| formula | symmetry | method | result |
|---|---|---|---|
| La2PdCu3Sn4 | P-4m2 | DFT (r2SCAN) | electrons per atom (filled shells, La 5d) 2.2; band centre from the Fermi level (filled shells, La 5d) -2.23 eV; electrons per atom (filled shells, La 4f) 0.2; band centre from the Fermi level (filled shells, La 4f) -1.63 eV; electrons per atom (filled shells, Pd 4d) 9.3; band centre from the Fermi level (filled shells, Pd 4d) -3.24 eV |
| (NH4)2Fe(C2O4)Cl3·2H2O | #11 | r2SCAN+U+rVV10 | electrons per atom (filled shells, N 2p) 4.2; band centre from the valence band top (filled shells, N 2p) -7.08 eV; electrons per atom (filled shells, H 1s) 0.4; band centre from the valence band top (filled shells, H 1s) -7.20 eV; electrons per atom (filled shells, Fe 3d) 5.7; band centre from the valence band top (filled shells, Fe 3d) -5.65 eV |
| LiSi2N3 | #36 | DFT (r2SCAN) | electrons per atom (filled shells, Si 3p) 1.1; band centre from the valence band top (filled shells, Si 3p) -4.82 eV; electrons per atom (filled shells, N 2p) 4.6; band centre from the valence band top (filled shells, N 2p) -3.24 eV |
| Cu2NiAsO6 | #15 | r2SCAN+U | electrons per atom (filled shells, Cu 3d) 9.2; band centre from the valence band top (filled shells, Cu 3d) -3.26 eV; electrons per atom (filled shells, Ni 3d) 8.1; band centre from the valence band top (filled shells, Ni 3d) -3.34 eV; electrons per atom (filled shells, As 4s) 0.7; band centre from the valence band top (filled shells, As 4s) -9.44 eV |
| La2YRh | #63 | DFT (r2SCAN) | electrons per atom (filled shells, Rh 4d) 8.3; band centre from the Fermi level (filled shells, Rh 4d) -2.58 eV |
| MnNi4Sb | #12 | DFT (r2SCAN) | electrons per atom (filled shells, Mn 3d) 5.7; band centre from the Fermi level (filled shells, Mn 3d) -3.09 eV; electrons per atom (filled shells, Ni 3d) 8.9; band centre from the Fermi level (filled shells, Ni 3d) -2.00 eV; electrons per atom (filled shells, Sb 5s) 1.6; band centre from the Fermi level (filled shells, Sb 5s) -11.05 eV |
| Zr4ZnAs | P4/mcc | DFT (r2SCAN) | electrons per atom (filled shells, As 4p) 3.6; band centre from the Fermi level (filled shells, As 4p) -4.12 eV |
| LiHgSBr | #51 | r2SCAN+rVV10 | electrons per atom (filled shells, Hg 5d) 9.9; band centre from the valence band top (filled shells, Hg 5d) -5.62 eV; electrons per atom (filled shells, S 3p) 4.9; band centre from the valence band top (filled shells, S 3p) -1.63 eV; electrons per atom (filled shells, Br 4p) 5.8; band centre from the valence band top (filled shells, Br 4p) -1.08 eV |
| Rb2CoNp3O12 | P1 | r2SCAN+U | electrons per atom (filled shells, Np 5f) 3.6; band centre from the valence band top (filled shells, Np 5f) -1.71 eV; electrons per atom (filled shells, O 2p) 4.5; band centre from the valence band top (filled shells, O 2p) -2.34 eV |
| SrCuMn2Se4 | #63 | DFT (r2SCAN) | electrons per atom (filled shells, Cu 3d) 9.7; band centre from the Fermi level (filled shells, Cu 3d) -2.40 eV; electrons per atom (filled shells, Mn 3d) 5.3; band centre from the Fermi level (filled shells, Mn 3d) -3.43 eV; electrons per atom (filled shells, Se 4p) 5.1; band centre from the Fermi level (filled shells, Se 4p) -2.97 eV |
| BaSn3I8 | #166 | r2SCAN+rVV10 | electrons per atom (filled shells, Ba 5p) 6.0; band centre from the valence band top (filled shells, Ba 5p) -12.69 eV; electrons per atom (filled shells, Sn 5s) 2.0; band centre from the valence band top (filled shells, Sn 5s) -5.37 eV; electrons per atom (filled shells, Sn 5p) 1.7; electrons per atom (filled shells, I 5p) 5.3 |
| Ta2Ni2Ir | P4/mbm | DFT (r2SCAN) | electrons per atom (filled shells, Ta 5d) 4.1; band centre from the Fermi level (filled shells, Ta 5d) -3.32 eV; electrons per atom (filled shells, Ni 3d) 8.7; band centre from the Fermi level (filled shells, Ni 3d) -2.96 eV; electrons per atom (filled shells, Ir 5d) 7.9; band centre from the Fermi level (filled shells, Ir 5d) -3.40 eV |
| EuAgIn | #44 | DFT (r2SCAN) | electrons per atom (filled shells, Eu 5d) 1.6; band centre from the Fermi level (filled shells, Eu 5d) -2.36 eV; electrons per atom (filled shells, Eu 4f) 6.9; band centre from the Fermi level (filled shells, Eu 4f) -0.34 eV; electrons per atom (filled shells, Ag 4d) 9.8; band centre from the Fermi level (filled shells, Ag 4d) -4.91 eV |
| Mg2WPt9 | #123 | DFT (r2SCAN) | electrons per atom (filled shells, W 5d) 4.8; band centre from the Fermi level (filled shells, W 5d) -4.09 eV; electrons per atom (filled shells, Pt 5d) 9.0; band centre from the Fermi level (filled shells, Pt 5d) -3.60 eV |
| SrFe(AsO4)2 | #12 | r2SCAN+U | electrons per atom (filled shells, O 2p) 5.0; band centre from the valence band top (filled shells, O 2p) -2.37 eV |
| Cs6TeBr4 | Cmcm | r2SCAN+rVV10 | electrons per atom (filled shells, Br 4p) 5.8; band centre from the valence band top (filled shells, Br 4p) -2.87 eV |
| Pd4Ge | P-1 | DFT (r2SCAN) | electrons per atom (filled shells, Pd 4d) 9.3; band centre from the Fermi level (filled shells, Pd 4d) -2.78 eV; electrons per atom (filled shells, Ge 4s) 1.4; band centre from the Fermi level (filled shells, Ge 4s) -9.46 eV; electrons per atom (filled shells, Ge 4p) 2.6; band centre from the Fermi level (filled shells, Ge 4p) -4.40 eV |
| Pb2OsO5(OH) | Cm | DFT (r2SCAN) | electrons per atom (filled shells, Pb 6s) 1.8; band centre from the valence band top (filled shells, Pb 6s) -6.59 eV; electrons per atom (filled shells, Pb 6p) 0.9; band centre from the valence band top (filled shells, Pb 6p) -4.15 eV; electrons per atom (filled shells, Os 5d) 4.9; band centre from the valence band top (filled shells, Os 5d) -6.11 eV |
| CmIr3P | #107 | DFT (r2SCAN) | electrons per atom (filled shells, Cm 6d) 2.3; band centre from the Fermi level (filled shells, Cm 6d) -3.19 eV; electrons per atom (filled shells, Cm 5f) 7.2; band centre from the Fermi level (filled shells, Cm 5f) -2.75 eV; electrons per atom (filled shells, Ir 5d) 7.9; band centre from the Fermi level (filled shells, Ir 5d) -2.98 eV |
| VMnRu2 | #123 | DFT (r2SCAN) | electrons per atom (filled shells, V 3d) 3.7; band centre from the Fermi level (filled shells, V 3d) -2.78 eV; electrons per atom (filled shells, Mn 3d) 5.5; band centre from the Fermi level (filled shells, Mn 3d) -2.81 eV; electrons per atom (filled shells, Ru 4d) 7.4; band centre from the Fermi level (filled shells, Ru 4d) -2.90 eV |
| YNi2Ge | #166 | DFT (r2SCAN) | electrons per atom (filled shells, Ge 4p) 3.3; band centre from the Fermi level (filled shells, Ge 4p) -3.82 eV |
| ordered Ba3In0.5Al0.5 | #139 | DFT (r2SCAN) | electrons per atom (filled shells, Ba 5p) 6.0; band centre from the Fermi level (filled shells, Ba 5p) -14.58 eV; electrons per atom (filled shells, In 5s) 1.7; band centre from the Fermi level (filled shells, In 5s) -5.07 eV; electrons per atom (filled shells, In 5p) 3.0; band centre from the Fermi level (filled shells, In 5p) -0.99 eV |
| AuInGa4 | #12 | DFT (r2SCAN) | electrons per atom (filled shells, Ga 4s) 1.2; band centre from the Fermi level (filled shells, Ga 4s) -5.75 eV; electrons per atom (filled shells, Ga 4p) 1.9; band centre from the Fermi level (filled shells, Ga 4p) -3.98 eV |
| Hf3Zr3FeSn2 | #189 | DFT (r2SCAN) | electrons per atom (filled shells, Sn 5s) 1.3; band centre from the Fermi level (filled shells, Sn 5s) -7.90 eV; electrons per atom (filled shells, Sn 5p) 3.0; band centre from the Fermi level (filled shells, Sn 5p) -2.71 eV |